MnFe2TeSe3 (space group P1)
functional: r2SCAN meta-GGA
maximum on-site magnetic moment: 4.24 μB
magnetization: 0.32 T
magnetic energy difference ΔE = E_other − EFM (lowest-energy other order): -355 meV per magnetic atom

LiCa2FeN2 (space group P42/mcm)
functional: r2SCAN meta-GGA
maximum on-site magnetic moment: 2.60 μB
magnetization: 0.38 T
magnitude of the spin polarization at the Fermi level: 93 %
magnetic energy difference ΔE = E_other − EFM (lowest-energy other order): 12 meV per magnetic atom

CsNiO2 (space group Cmce)
functional: r2SCAN meta-GGA
maximum on-site magnetic moment: 1.68 μB
magnetization: 0.00 T
magnetic energy difference ΔE = E_other − EFM (lowest-energy other order): -141.8 meV per magnetic atom

BaMn4O8 (space group I4/m)
functional: r2SCAN meta-GGA
maximum on-site magnetic moment: 2.93 μB
magnetization: 0.00 T
magnitude of the spin polarization at the Fermi level: 0.0 %
magnetic energy difference ΔE = E_other − EFM (lowest-energy other order): -6 meV per magnetic atom

KCoFe3O7 (space group P3)
functional: r²SCAN+U
maximum on-site magnetic moment: 3.89 μB
magnetization: 0.00 T
magnetic energy difference ΔE = E_other − EFM (lowest-energy other order): -324 meV per magnetic atom

NaFe2O3 (space group C2)
functional: r²SCAN+U
maximum on-site magnetic moment: 3.88 μB
magnetization: 0.00 T

CaLaFe2O6 (space group P-1)
functional: r2SCAN meta-GGA
maximum on-site magnetic moment: 3.69 μB
magnetization: 0.00 T
magnitude of the spin polarization at the Fermi level: 12 %
magnetic energy difference ΔE = E_other − EFM (lowest-energy other order): -49 meV per magnetic atom

YNiO3 (space group R-3)
functional: r²SCAN+U
maximum on-site magnetic moment: 1.47 μB
magnetization: 0.22 T
magnetic energy difference ΔE = E_other − EFM (lowest-energy other order): 30 meV per magnetic atom
observed: YNiO3 (phase not stated): ordered moment 1.4 μB (for Ni, Ni2+ site, expanded octahedra, neutron diffraction)